First-principles data

HSE06 run on Sr12Ta7ReO32 (P1) (remark: the magnetic order is undecided) finished: net magnetic moment μ = 0.0 μ_B/atom